Simulation summary

optB86b-vdW gives alpha-manganese(II,III) oxide (remark: in its own antiferromagnetic order) a net magnetization of 0.0 μB/atom. Experiment gives it a saturation moment per atom of 0.264 μB (body-centred tetragonal).
vdW-DF-cx gives cubic Laves phase Co2Ta a net magnetization of 0.2 μB/atom.
r2SCAN+D4 gives CsCl-type IrSc a net magnetization of 0.0 μB/atom.
r2SCAN+U predicts that Ni3V2O8 (Cmce) has a net magnetization of 0.2 μB/atom.